We ran r²SCAN on N on Si's site at the stacking fault on (110) in MoSi2 (I4/mmm) (with a shift of 1/4[1-11]) and found that its Bader charge of N (on the site nearest the fault plane) is -1.83 e, its distance from N to its nearest atom (on the site nearest the fault plane) is 1.865 Å, its Bader charge of N (far from the fault) is -1.78 e, its distance from N to its nearest atom (far from the fault) is 1.752 Å and its relaxation volume (far from the fault) is -1.1 Å³. When an N atom (in C6H4N3; bonded to N and C, and to Zr of the surface) of reacted benzotriazole (split into C6H4N3 (on Zr) and H (on O)) on hydroxylated m-ZrO2(-111) at a bridging OH coverage of 4.5 nm⁻² (adsorbed at a surface density of 0.75 × 10¹⁴ per cm²) is calculated with r²SCAN on r²SCAN+rVV10 geometries (remark: other products may be lower), the Bader charge of N (ground state) is -0.80 e, the Bader charge of N (with the core hole, counting its charge) is -0.84 e and the adsorbate's gain of Bader electrons with the core hole (which overstates the charge transfer) is 0.19. We ran r²SCAN on r²SCAN+rVV10 geometries on an N atom (bonded to 3 H, and to Mo of the surface) of intact adsorbed NH3 on Mo(110) with one threefold-site O atom per two top-layer Mo atoms (2×1 periodicity) (adsorbed at a surface density of 0.89 × 10¹⁴ per cm²) and found that its Bader charge of N (ground state) is -1.25 e, its Bader charge of N (with the core hole, counting its charge) is -1.36 e and its adsorbate's gain of Bader electrons with the core hole (which overstates the charge transfer) is 0.34. We ran r²SCAN on nitrogen trapped by the rhodium vacancy in RhSi (No. 62) (N with 3 Si and 1 Rh neighbors) and found that its Bader charge of N is -2.13 e and its Bader volume of N is 12.8 Å³. When a surface N atom (bonded to 3 Si; 3.7 Å below the adsorbate-free surface's top heavy atom) beside intact adsorbed Mo(NMe2)4 on amorphous Si3N4 (NH2: 4.3 nm⁻², NH: 4.3 nm⁻²) (adsorbed at a surface density of 0.86 × 10¹⁴ per cm²) is calculated with r²SCAN on r²SCAN+rVV10 geometries (remark: one small patch, and a learned potential made the glass; the surface is metastable, as it has a lower form; partly dissociated, with a bond stretched by over 18%; a bond of the surface opens), the Bader charge of N (ground state) is -2.29 e and the Bader charge of N (with the core hole, counting its charge) is -1.72 e. We ran r²SCAN on Ta on Ga's site in wurtzite GaN (P63mc) (charge +2, atom: N with 1 Ta at 1.95 Å and 3 Ga at 2.03 Å, 1.9 Å from the defect) and found that its Bader charge of N (ground state) is -1.59 e and its change in the Bader charge of N (from the perfect crystal) is 0.02 e. We ran r²SCAN on r²SCAN+rVV10 geometries on an N atom (in C7H11HfN; bonded to 2 C and Hf, and to Hf of the surface) of the adsorbed product of the step O-H* + O-Hf(C5H5)(NMe2)2* → (O)2Hf(C5H5)(NMe2)* + HNMe2 (earlier: HfCp(NMe2)3 binds at O-H and loses NMe2 as HNMe2) on hydroxylated monoclinic HfO2(-111) surface (2.3 terminal OH/nm², 2.3 bridging OH/nm²) (adsorbed at a surface density of 0.76 × 10¹⁴ per cm²) (remark: the product may have lower forms) and found that its Bader charge of N (ground state) is -1.28 e, its Bader charge of N (with the core hole, counting its charge) is -1.20 e and its adsorbate's gain of Bader electrons with the core hole (which overstates the charge transfer) is 0.24. When an N atom (bonded to 2 C and Ta, and to Si of the surface) of intact adsorbed Ta(NMe2)5 on Si-terminated bare CoSi2(111) surface (outermost trilayer Si-Co-Si) (adsorbed at a surface density of 0.91 × 10¹⁴ per cm²) is calculated with r²SCAN on r²SCAN+rVV10 geometries (remark: at best metastable, as a reacted form is lower), the Bader charge of N (ground state) is -1.43 e, the Bader charge of N (with the core hole, counting its charge) is -1.29 e and the adsorbate's gain of Bader electrons with the core hole (which overstates the charge transfer) is 0.42. We ran r²SCAN on r²SCAN+rVV10 geometries on an N atom (in C8H26N4Sn; bonded to H, 2 C and Sn; donating an H bond to O) of reacted Sn(NMe2)4 (turned into C8H26N4Sn (with H2 from the slab, on O)) on α-quartz SiO2(0001) with a geminal silanol surface concentration of 9.7 × 10¹⁴ cm⁻² (adsorbed at a surface density of 0.70 × 10¹⁴ per cm²) (remark: other products may be lower) and found that its Bader charge of N (ground state) is -1.25 e, its Bader charge of N (with the core hole, counting its charge) is -1.21 e and its adsorbate's gain of Bader electrons with the core hole (which overstates the charge transfer) is 0.14. We ran r²SCAN on an added nitrogen atom in amorphous Ru50Ta50 (in one cell, at the highest saddle of the easiest endless path, with nearby atoms Ta 1.97, Ta 2.00, Ta 2.04, Ru 2.19 Å away) (remark: a learned potential made the glass) and found that its Bader charge of N is -1.55 e, its rough partial volume of N is 9.9 Å³ and its largest displacement of a host atom (one of Ta) is 0.38 Å. We ran r²SCAN on r²SCAN+rVV10 geometries on an N atom (bonded to 2 C and Zr, and to Al of the surface; one of 2 alike) of intact adsorbed ZrCp(NMe2)3 on clean α-Al2O3(0001) surface (adsorbed at a surface density of 0.73 × 10¹⁴ per cm²) (remark: partly dissociated, with a bond stretched by over 18%; at best metastable, as a reacted form is lower) and found that its Bader charge of N (ground state) is -1.43 e, its Bader charge of N (with the core hole, counting its charge) is -1.29 e and its adsorbate's gain of Bader electrons with the core hole (which overstates the charge transfer) is 0.16. We ran r²SCAN on r²SCAN+rVV10 geometries on an N atom (bonded to 2 C and Hf, and to Ti of the surface; N-C 1.46 to 1.47 Å, N-Hf 2.29 Å, N-surface Ti 2.28 Å; one of 2 alike) of intact adsorbed HfCp(NMe2)3 on bare TiN(100) (coverage 0.86 per nm²) (remark: the hole is probably overscreened in this small cell) and found that its Bader charge of N (with the core hole, counting its charge) is -1.21 e and its adsorbate's gain of Bader electrons with the core hole (which overstates the charge transfer) is 0.63. We ran r²SCAN on r²SCAN+rVV10 geometries on an N atom (in C2H6NSi; bonded to 2 C and Si) of reacted SiH3(NMe2) (split into C2H6NSi (on Rh) and 3 × H (on Rh)) on adsorbate-free Rh (111) facet (adsorbed at a surface density of 1.01 × 10¹⁴ per cm²) (remark: other products may be lower) and found that its Bader charge of N (ground state) is -1.59 e, its Bader charge of N (with the core hole, counting its charge) is -1.35 e and its adsorbate's gain of Bader electrons with the core hole (which overstates the charge transfer) is 0.80. When an N atom (bonded to 2 C and Sn, and to Ir of the surface; one of 2 alike) of intact adsorbed Sn(NMe2)4 on Ir(111), with a quarter layer of O in fcc hollows (2×2) (coverage 0.98 per nm²) is calculated with r²SCAN on r²SCAN+rVV10 geometries (remark: partly dissociated, with a bond stretched by over 18%), the Bader charge of N (ground state) is -1.09 e, the Bader charge of N (with the core hole, counting its charge) is -1.12 e and the adsorbate's gain of Bader electrons with the core hole (which overstates the charge transfer) is 0.76. When an N atom (in NH; bonded to H, and to 3 Ru of the surface) of reacted atomic N (turned into NH (with H from the slab, on Ru)) on Ru(0001), with a full layer of H in fcc hollows (coverage 0.99 per nm²) is calculated with r²SCAN on r²SCAN+rVV10 geometries (remark: other products may be lower), the Bader charge of N (ground state) is -1.02 e, the Bader charge of N (with the core hole, counting its charge) is -1.11 e and the adsorbate's gain of Bader electrons with the core hole (which overstates the charge transfer) is 0.90. We ran r²SCAN on substitutional Hg on the Al site in w-AlN (charge -1, atom: N with 3 Al at 1.83 to 1.84 Å and 1 Hg at 2.22 Å, 2.2 Å from the defect) and found that its Bader charge of N (ground state) is -2.13 e and its change in the Bader charge of N (from the perfect crystal) is 0.27 e.